First-principles data

| formula | symmetry | functional | heat of formation [eV per atom] |
|---|---|---|---|
| K3AgMg4(AsO4)4·4H2O | P1 | hybrid DFT (HSE06) | -1.65 |